Calculated properties

Q: What does DFT-r2SCAN give for LuScRuCu (P4/nmm)?
A: The calculated density is 8.96 g/cm3, the E_coh is 5.07 eV atom⁻¹ and the electronic density of states at the Fermi level N(EF) is 0.603 per eV per atom.

Task: estimate the DFT-PBE result for YTe (Cmcm).
Answer: calculated density 5.32 g/cm3, energy above the convex hull of competing phases 87 meV/atom, E_coh 4.57 eV atom⁻¹ and electronic density of states at the Fermi level N(EF) 0.57 per eV per atom

Task: estimate the DFT-r2SCAN result for Na2GeTeO6 (P2_1/c).
Answer: calculated density 5.50 g/cm3, energy above the convex hull of competing phases 112 meV/atom and E_coh 4.11 eV atom⁻¹

Task: estimate the DFT-r2SCAN result for CdZn4 (P-3m1).
Answer: calculated density 7.59 g/cm3, energy above the convex hull of competing phases 80 meV/atom, E_coh 1.31 eV atom⁻¹ and electronic density of states at the Fermi level N(EF) 0.23 per eV per atom

Q: What does DFT-PBE give for ThCr2Si2-type LaCo2Si2 (I4/mmm)?
A: The calculated density is 6.44 g/cm3, the energy above the convex hull of competing phases is -55 meV/atom, the E_coh is 5.40 eV atom⁻¹ and the electronic density of states at the Fermi level N(EF) is 0.66 per eV per atom.

Q: What does r2SCAN+U give for ZnCo3O4 (P6_3mc)?
A: The calculated density is 5.33 g/cm3 and the energy above the convex hull of competing phases is 5 meV/atom.

Q: What does r2SCAN+rVV10 give for Sn2(BF4)F3 (Ima2)?
A: The calculated density is 4.15 g/cm3 and the E_coh is 4.67 eV atom⁻¹.

Task: estimate the DFT-r2SCAN result for Cr23C6-type Fe23B6 (Fm-3m).
Answer: calculated density 7.39 g/cm3, energy above the convex hull of competing phases 33 meV/atom, E_coh 5.10 eV atom⁻¹ and electronic density of states at the Fermi level N(EF) 0.51 per eV per atom
In the lab, it shows a density of 7.38 g/cm³ (theoretical density).

Q: What does DFT-PBE give for Cs2O (P-62m)?
A: The calculated density is 4.79 g/cm3, the energy above the convex hull of competing phases is 120 meV/atom and the E_coh is 2.38 eV atom⁻¹.
Measurements on Cs2O (R-3m) find a density of 4.65 g/cm³ and a cohesive energy of 179.6 kcal/mol, or 2.596 eV per atom (experimental atomization energy per formula unit).

Task: estimate the DFT-r2SCAN result for ScNiGeSi (Cmcm).
Answer: calculated density 5.48 g/cm3, energy above the convex hull of competing phases 98 meV/atom, E_coh 4.94 eV atom⁻¹ and electronic density of states at the Fermi level N(EF) 0.38 per eV per atom

Q: What does r2SCAN+rVV10 give for BaAg2SiS4 (I222)?
A: The calculated density is 4.67 g/cm3, the energy above the convex hull of competing phases is -28 meV/atom and the E_coh is 4.28 eV atom⁻¹.

Q: What does r2SCAN+rVV10 give for Lu3SeSF5 (P6_3mc)?
A: The calculated density is 8.57 g/cm3, the energy above the convex hull of competing phases is 61 meV/atom and the E_coh is 6.04 eV atom⁻¹.